Computed values

Q: What does r2SCAN meta-GGA give for trigonal ordered Sr0.5Ca0.5Cu2S2 (P-3m1)?
A: The computed VBM–CBM gap is 1.46 eV.

Task: estimate the r2SCAN meta-GGA result for hexagonal KAu2Bi intermetallic (P63/mmc).
Answer: average volume per atom 30.7 Å3/atom

Task: estimate the DFT (PBE) result for tetragonal MnB (manganese boride) (I41/amd).
Answer: compression modulus 247 GPa

Task: estimate the DFT (PBE) result for tetragonal LuSF (P4/nmm).
Answer: ΔEf -2.87 eV atom⁻¹

Q: What does r2SCAN meta-GGA give for orthorhombic Na2CuMgF7 (sodium copper magnesium fluoride) (Imma)?
A: The average volume per atom is 12.0 Å3/atom.

Q: What does r2SCAN meta-GGA give for rhombohedral Na2RuSbO6 (R-3)?
A: The mass density is 4.80 g/cc, the energy above the convex hull of competing phases is 1 meV/atom and the atomization energy per atom is 4.40 eV atom⁻¹.

Q: What does r²SCAN+U give for orthorhombic CrTiF7 (chromium titanium fluoride) (Imma)?
A: The net magnetization is 0.00 μ_B/atom.

Q: What does r2SCAN meta-GGA give for tetragonal Ta4Co4Si7 (tantalum cobalt silicide) (I4/mmm)?
A: The ΔEf is -0.58 eV atom⁻¹.

Q: What does r2SCAN meta-GGA give for tetragonal CeZrAs4 (cerium zirconium arsenide) (P4mm)?
A: The net magnetization is 0.00 μ_B/atom.

Task: estimate the r2SCAN meta-GGA result for Hg2SnF6 (C2/m).
Answer: average volume per atom 17.4 Å3/atom

Q: What does r2SCAN meta-GGA give for cubic LuB6 (lutetium boride) (Pm-3m)?
A: The mass density is 5.92 g/cc, the energy above the convex hull of competing phases is 100 meV/atom, the atomization energy per atom is 6.26 eV atom⁻¹ and the Fermi-level density of states is 0.11 per eV per atom.
In experiments on it, the density is 5.76 g/cm³ (cubic, CsCl type).

Task: estimate the r²SCAN+rVV10 result for K2Tl8Se5 (I422).
Answer: average volume per atom 31.1 Å3/atom

Task: estimate the HSE06 under pressure (with r²SCAN+rVV10's cells and pressures) result for RbLiTe (P4/nmm).
Answer: dE_g/d ln V of the lowest direct gap (HSE06) -3.82 eV

Q: What does DFT (PBE) give for tetragonal EuGdAlO4 (europium gadolinium aluminum oxide) (I4mm)?
A: The largest local moment is 6.67 μ_B and the magnetization is 0.00 T.

Q: What does r2SCAN meta-GGA give for tetragonal AgRe2O8 (silver rhenium oxide) (P-4m2)?
A: The largest local moment is 0.47 μ_B, the magnetization is 0.00 T and the energy of the lowest non-ferromagnetic order relative to the ferromagnetic state is -2 meV per magnetic atom.

Task: estimate the DFT (PBE) result for tetragonal ordered Mg0.5Zn0.5S (I-42d).
Answer: mass density 2.95 g/cc, energy above the convex hull of competing phases 16 meV/atom and atomization energy per atom 3.30 eV atom⁻¹